CdMg2As2 [P3m1]; r2SCAN+rVV10; density-of-states mass of the electrons: 0.82 mₑ; electron mass in the lightest direction: 0.21 mₑ; electron mass in the heaviest direction: 0.23 mₑ; electrons' distance to the next band at their edge: 1.34 eV; density-of-states mass of the holes: 1.06 mₑ; hole mass in the lightest direction: 0.18 mₑ
mercury(I) oxide (Hg2O) [C2/c]; r2SCAN; density-of-states mass of the electrons: 0.40 mₑ; electron mass in the lightest direction: 0.18 mₑ; electron mass in the heaviest direction: 0.68 mₑ; electrons' distance to the next band at their edge: 2.22 eV; density-of-states mass of the holes: 1.73 mₑ; hole mass in the lightest direction: 0.36 mₑ